Computed values

r2SCAN+rVV10 gives MgCl2(0001) grown on SiO2(101) [P4_12_12] a shortest nearest-neighbor distance across the interface of 1.83 Å and a dipole-induced potential shift at the interface of -3.67 eV. r2SCAN+rVV10 gives ZnF2(101) grown on CaGeN2(100), fit 2 a separation work of 2.27 J/m^2, a shortest nearest-neighbor distance across the interface of 1.85 Å and a dipole-induced potential shift at the interface of 0.856 eV. HSE06 + spin-orbit coupling gives the junction between In0.5Ga0.5As0.9375Sb0.0625 and GaAsSb (Sb fraction 0.375), coherently strained to (001)-oriented InP a CBO (second layer − the first layer) of 0.338 eV, a VBO (first layer − the second layer) of -0.263 eV, a theoretical bandgap of the first layer of 0.562 eV and a theoretical bandgap of the second layer of 0.637 eV. r2SCAN with hybrid band edges predicts that Nb2O5 in contact with GaN (remark: a learned potential made the glass; this method failed a lab check: barrier for electrons) has a conduction-band offset ΔE_c (insulator relative to the semiconductor) of 0.726 eV. r2SCAN meta-GGA predicts that Si1 Ti2 (P6_222, #180) has a magnetic moment per atom of 0.0 μB per atom. r2SCAN+rVV10 predicts that Mo(111) grown on TiW(111) [bcc (111)], fit 2 has a separation work of 7.40 J/m^2, a shortest nearest-neighbor distance across the interface of 2.70 Å and a contact potential difference of -0.471 eV. r2SCAN meta-GGA predicts that ordered TiGe0.25Si0.75 (P2_1/m, #11) has a magnetic moment per atom of 0.0 μB per atom. r2SCAN+rVV10 predicts that TiN(100) grown on bixbyite-type Pr2O3(100) has a shortest nearest-neighbor distance across the interface of 1.78 Å and a dipole-induced potential shift at the interface of -0.232 eV.